Calculated properties

Task: estimate the harmonic transition-state theory on RPBE//rev-vdW-DF2 result for the reaction Mo(PhEt)2* → Mo(cyclo[C(CHCH3)CHCHCHCHCH])(PhEt)* + H* on Mo(321) precovered with 7.8 H per nm² (1.67 nm² cell, PhEt: ethylbenzene) (remark: an adsorbate's ring lies on the surface, and has nearly left its metal; may be too fast, as any rise to the separated fragments isn't counted).
Answer: log10(k_f/s⁻¹) at 200 °C 4.0, log10(k_f/s⁻¹) at 300 °C 5.5 and log10(k_f/s⁻¹) at 400 °C 6.5

Task: estimate the harmonic transition-state theory on r²SCAN+rVV10//rev-vdW-DF2 result for the reaction Rh(MeCp)(chd)* → Rh(cyclo[C(CH2)CHCHCHCH])(chd)* + H* on Rh(111) precovered with 7.6 CO per nm² (1.57 nm² cell, chd: 1,3-cyclohexadiene) (remark: the same calculation in rev-vdW-DF2 missed its lab check on clean surfaces' barriers; the slab's lower magnetic state isn't used; may be too fast, as any rise to the separated fragments isn't counted).
Answer: log10(k_f/s⁻¹) at 200 °C 10.7, log10(k_f/s⁻¹) at 300 °C 11.1 and log10(k_f/s⁻¹) at 400 °C 11.3

Task: estimate the harmonic transition-state theory on r²SCAN+rVV10//rev-vdW-DF2 result for the reaction Ru(C6H6)(chd)* → Ru(C6H6)* + chd* on Ru(10-15) precovered with 1.2 chd per nm² (1.69 nm² cell, chd: 1,3-cyclohexadiene) (remark: the same calculation in rev-vdW-DF2 missed its lab check on clean surfaces' barriers; an adsorbate's ring lies on the surface, and has nearly left its metal; DFT didn't follow the whole path; may be too fast, as any rise to the separated fragments isn't counted).
Answer: log10(k_f/s⁻¹) at 200 °C 11.0, log10(k_f/s⁻¹) at 300 °C 11.2 and log10(k_f/s⁻¹) at 400 °C 11.4